{"formula": "reaction Ru(acac)3* + O* → Ru(acac)2* + CH3C(O)2CHC(CH3)O* on Ru(0001)", "case": "acac: acetylacetonate", "xc": "RPBE//rev-vdW-DF2", "remark": "an adsorbed state has a lower form, perhaps behind a barrier; the saddle is only one stage's, and another may be higher; a lower minimum lies just before the saddle; DFT didn't follow the whole path", "energy barrier measured from the isolated adsorbed reactants [eV]": 1.44}
{"formula": "reaction MoCp2Cl2* + AlH2* → MoCp2Cl* + AlH2Cl* on Mo(110)", "xc": "rev-vdW-DF2", "remark": "this method missed its lab check; the path may rise further; the barrier may be far too high, as the path may not begin at the reactant's lowest pose; only an estimate, as no saddle converged", "energy barrier measured from the isolated adsorbed reactants [eV]": 0.94}
{"formula": "the reaction Ti(CH3)Cl3* + Al* → Ti(CH3)Cl2* + AlCl* on Al-terminated γ-TiAl(110)", "xc": "r2SCAN+rVV10//rev-vdW-DF2", "remark": "the same calculation in rev-vdW-DF2 missed its lab check; the slab's lower magnetic state isn't used", "energy barrier measured from the isolated adsorbed reactants [eV]": 0.25}
{"formula": "*C₆H₆ + *O → *cyclo[CCHCHCHCHCH] + *OH on the (211) facet of Ir", "xc": "optB88-vdW//rev-vdW-DF2", "remark": "the same calculation in rev-vdW-DF2 missed its lab check", "energy barrier measured from the isolated adsorbed reactants [eV]": 1.86}